Simulation summary

DFT (r2SCAN) predicts that the defect chalcopyrite HgGa2S4(102) surface (#82) has a surface formation energy of 0.52 J/m2.
DFT (r2SCAN) gives the α-BeSO4(112) surface a surface formation energy of 0.61 J/m2.
DFT (r2SCAN) gives the (10-14) surface of MgIn2N2 (R-3m) a surface formation energy of 0.90 J/m2.
DFT (r2SCAN) predicts that the Sc5Ga3(13-2) surface (#12) has a surface formation energy of 1.36 J/m2.